Crystal & Space group & System & experiment & Method & Remark & Result \\
\hline
SrNi$_{2}$Si$_{2}$N & I4/mmm & - & - & MACE-MPA-0 (machine-learned potential) & - & ΔE$_{f}$ -0.77 eV/atom \\
Li$_{2}$YSbTe$_{4}$ & P2/m & - & - & DFT-r2SCAN & - & volume 28.9 Å3/atom \\
ScCu$_{4}$In & F-43m & - & - & MS-PBEl & - & electronic DOS in a window of about ±0.2 eV centered on the Fermi energy 0.102 states/eV per atom \\
Nb$_{2}$AuC & R-3m & - & - & r2SCAN+D3(BJ)-ATM+SOC & - & computed bandgap 0.00 eV \\
ZrTa$_{2}$N & P4/nmm & - & - & MS-B86bl & - & volume 15.3 Å3/atom \\
SbGa2Al2N5 & R3m & - & - & DFT-PBEsol & - & lowest zone-center optical phonon frequency (negative if imaginary) 27.02 1/cm \\
MgBe$_{2}$ZnS$_{4}$ & P-42m & (001) plane strained biaxially by +1% & - & SevenNet-0 (machine-learned potential) & - & ΔE vs. the undeformed cell 1.166 meV/atom; average of the two in-plane principal stresses (tension taken as positive) 1.041 GPa \\
La$_{3}$Sb$_{2}$Te & P-3m1 & in the Y$_{3}$Sb$_{2}$Te lattice & - & DFT-PBEsol & - & ρλ product along [001] 23.25 10⁻¹⁶ Ω m² \\
MgSe$_{2}$ & R-3m & (0001) plane strained biaxially by +2.4% & - & DFT-PBEsol & without LO-TO splitting & maximum zone-center phonon frequency (no LO-TO splitting) 273 1/cm \\
AlGa2PAs2 & I-4m2 & +3% uniaxial strain along [100], other dimensions held & - & DFT-r2SCAN & without LO-TO splitting & maximum zone-center phonon frequency (no LO-TO splitting) 382 1/cm \\
BaV2PdO8 & P-3 & -1% biaxial strain in the (11-20) plane & - & DFT-r2SCAN & - & ΔE vs. the undeformed cell 0.920 meV/atom; average of the two in-plane principal stresses (tension taken as positive) -1.062 GPa \\
BaAg$_{2}$GeSSe$_{3}$ & P1 & - & - & DFT-PBEsol & - & ΔE$_{f}$ -0.72 eV/atom \\
hcp ruthenium metal & - & - & band gap = 0 eV (hexagonal, a metal, no gap) & DFT-HSE06 & - & computed bandgap 0.00 eV \\
SrZn$_{2}$Cl$_{4}$F$_{2}$ & C2/m & - & - & DFT-PBEsol & - & static relative permittivity 8.4 \\
ScAl5N6 & P31m & - & - & DFT-r2SCAN & - & ΔE$_{f}$ -1.70 eV/atom \\
La3Y3InGa2Ge3 & C2 & -1.5% biaxial strain in the (001) plane & - & HISS & - & volume 25.6 Å3/atom \\